Crystal & Space group & Method & Remark & Result \\
\hline
B2 ZrZn & - & HSE06 with spin–orbit coupling & - & intrinsic carrier conc. (T = 300 K) 3.3e+20 cm⁻³; intrinsic carrier conc. (T = 600 K) 4.1e+20 cm⁻³; intrinsic carrier conc. (T = 900 K) 5.8e+20 cm⁻³ \\
Na$_{5}$GaGe$_{2}$ & P2$_{1}$/m, No. 11 & HSE06 with spin–orbit coupling & - & intrinsic carrier conc. (T = 300 K) 5.3e+15 cm⁻³; intrinsic carrier conc. (T = 600 K) 6.8e+17 cm⁻³; intrinsic carrier conc. (T = 900 K) 5e+18 cm⁻³ \\
Ag$_{2}$CdSiTe$_{2}$Se$_{2}$ & Fmm2, No. 42 & HSE06 with spin–orbit coupling & - & intrinsic carrier conc. (T = 600 K) 2.8e+15 cm⁻³; intrinsic carrier conc. (T = 900 K) 1.2e+17 cm⁻³ \\
MgP$_{4}$ & P2$_{1}$/c, No. 14 & HSE06 with spin–orbit coupling & - & intrinsic carrier conc. (T = 600 K) 5.1e+14 cm⁻³; intrinsic carrier conc. (T = 900 K) 5.5e+16 cm⁻³ \\
CdInPSe & R3m, No. 160 & HSE06 with spin–orbit coupling & - & intrinsic carrier conc. (T = 900 K) 5.5e+15 cm⁻³ \\
Sn$_{3}$SeS$_{2}$ & P-3m1, No. 164 & r2SCAN with spin–orbit coupling & The undoped crystal's own electrons and holes change the coefficient by 10 μV/K or more up to 10¹⁹ per cm³ at 300 K, up to 10²⁰ at 600 K and up to 10²⁰ at 900 K, and the second set's often at heavier doping and lower temperature too. Those values, of which some even have their sign reversed, hang on the gap, and on giving electrons and holes the same relaxation time. r2SCAN usually makes a gap too narrow. HSE06 gives these bands a gap of 0.17 eV & intrinsic carrier conc. (T = 300 K) 1.1e+18 cm⁻³; intrinsic carrier conc. (T = 600 K) 1.4e+19 cm⁻³; intrinsic carrier conc. (T = 900 K) 4.2e+19 cm⁻³ \\
Sr$_{3}$Al$_{2}$Ge$_{4}$ & C2/m, No. 12 & r2SCAN with spin–orbit coupling & The undoped crystal's own electrons and holes change the coefficient by 10 μV/K or more up to 10¹⁹ per cm³ at 300 K, up to 10²⁰ at 600 K and up to 10²⁰ at 900 K, and the second set's often at heavier doping and lower temperature too. Those values, of which some even have their sign reversed, hang on the overlap, and on giving electrons and holes the same relaxation time. r2SCAN can close a real gap. HSE06 gives these bands no gap & intrinsic carrier conc. (T = 300 K) 1.4e+19 cm⁻³; intrinsic carrier conc. (T = 600 K) 3.2e+19 cm⁻³; intrinsic carrier conc. (T = 900 K) 6.3e+19 cm⁻³ \\
LaCoC$_{2}$ & Cc, No. 9 & HSE06 with spin–orbit coupling & - & intrinsic carrier conc. (T = 300 K) 2.1e+17 cm⁻³; intrinsic carrier conc. (T = 600 K) 1.1e+19 cm⁻³; intrinsic carrier conc. (T = 900 K) 5.4e+19 cm⁻³ \\
Ba$_{2}$YInTe$_{5}$ & Cmc2$_{1}$, No. 36 & r2SCAN with spin–orbit coupling & The undoped crystal's own electrons and holes change the coefficient by 10 μV/K or more up to 10¹⁸ per cm³ at 900 K, and the second set's often at heavier doping and lower temperature too. Those values hang on the gap, and on giving electrons and holes the same relaxation time. r2SCAN usually makes a gap too narrow. HSE06 gives these bands a gap of 1.14 eV & intrinsic carrier conc. (T = 600 K) 7.9e+15 cm⁻³; intrinsic carrier conc. (T = 900 K) 2.7e+17 cm⁻³ \\
BaMg$_{2}$Sb$_{2}$ & P-3m1, No. 164 & r2SCAN with spin–orbit coupling & The undoped crystal's own electrons and holes change the coefficient by 10 μV/K or more up to 10¹⁸ per cm³ at 900 K, and the second set's often at heavier doping and lower temperature too. Those values hang on the gap, and on giving electrons and holes the same relaxation time. r2SCAN usually makes a gap too narrow. HSE06 gives these bands a gap of 1.14 eV & intrinsic carrier conc. (T = 600 K) 4e+15 cm⁻³; intrinsic carrier conc. (T = 900 K) 2e+17 cm⁻³ \\
RuP3 & P-1 & HSE06 with spin–orbit coupling & - & intrinsic carrier conc. (T = 900 K) 2.9e+15 cm⁻³ \\
Bi$_{4}$SnTe$_{7}$ & P-3m1, No. 164 & r2SCAN with spin–orbit coupling & The undoped crystal's own electrons and holes change the coefficient by 10 μV/K or more up to 10¹⁹ per cm³ at 300 K, up to 10²⁰ at 600 K and up to 10²⁰ at 900 K, and the second set's often at heavier doping and lower temperature too. Those values, of which some even have their sign reversed, hang on the gap, and on giving electrons and holes the same relaxation time. r2SCAN usually makes a gap too narrow. HSE06 gives these bands a gap of 0.06 eV & intrinsic carrier conc. (T = 300 K) 5.8e+18 cm⁻³; intrinsic carrier conc. (T = 600 K) 2.9e+19 cm⁻³; intrinsic carrier conc. (T = 900 K) 6.8e+19 cm⁻³ \\
CdIn$_{2}$GeN$_{4}$ & I-42m, No. 121 & r2SCAN with spin–orbit coupling & The undoped crystal's own electrons and holes change the coefficient by 10 μV/K or more up to 10¹⁹ per cm³ at 600 K and up to 10²⁰ at 900 K, and the second set's often at heavier doping and lower temperature too. Those values, of which some even have their sign reversed, hang on the gap, and on giving electrons and holes the same relaxation time. r2SCAN usually makes a gap too narrow. HSE06 gives these bands a gap of 1.16 eV & intrinsic carrier conc. (T = 300 K) 8e+14 cm⁻³; intrinsic carrier conc. (T = 600 K) 3.1e+17 cm⁻³; intrinsic carrier conc. (T = 900 K) 2.9e+18 cm⁻³ \\
W$_{3}$MoSe$_{4}$S$_{4}$ & P3m1, No. 156 & HSE06 with spin–orbit coupling & - & intrinsic carrier conc. (T = 600 K) 4.8e+15 cm⁻³; intrinsic carrier conc. (T = 900 K) 1.9e+17 cm⁻³ \\
Ca3Si9B36C & R3m & r2SCAN with spin–orbit coupling & - & intrinsic carrier conc. (T = 900 K) 1.3e+15 cm⁻³ \\
FeAsSe & P21/c & r2SCAN with spin–orbit coupling & The undoped crystal's own electrons and holes change the coefficient by 10 μV/K or more up to 10¹⁹ per cm³ at 600 K and up to 10²⁰ at 900 K, and the second set's often at heavier doping and lower temperature too. Those values, of which some even have their sign reversed, hang on the gap, and on giving electrons and holes the same relaxation time. r2SCAN usually makes a gap too narrow & intrinsic carrier conc. (T = 300 K) 3.2e+15 cm⁻³; intrinsic carrier conc. (T = 600 K) 2.6e+18 cm⁻³; intrinsic carrier conc. (T = 900 K) 3.4e+19 cm⁻³ \\